compound, case, functional, remark, result
hydroxylated monoclinic ZrO2 (-111) facet with 4.5 μ-OH groups per nm², "Zr atom (bonded to 4 N, and to 2 O of the surface) of intact adsorbed Zr(NMe2)4, at a coverage of 0.75/nm²", HSE06 ΔSCF on r²SCAN+rVV10 geometries, "its lab check passed, but had no case like this; a bond of the surface opens; less sure for a transition metal in a compound", ΔBE(Zr 3d5/2) vs. the substrate peak -0.55 eV
(101) surface of α-cristobalite SiO2 with a single-silanol density of 4.9 nm⁻², "Zr atom (in C9H24N3O3Zr; bonded to 3 N, and to 2 O of the surface) of the adsorbed product of the step O-Zr(NEtMe)3* + O3 → O-Zr(NEtMe)2(NMeCHMe-OOOH)* (earlier: Zr(NEtMe)4 binds at O-H and loses NEtMe as HNEtMe), at a coverage of 0.61/nm²", PBEsol ΔSCF on r²SCAN+rVV10 geometries, not checked against measurements; the product may have lower forms; less sure for a transition metal in a compound, core-level Zr 3d5/2 binding-energy shift (relative to Zr bonded to 4 N in gaseous Zr(NEtMe)4) 0.81 eV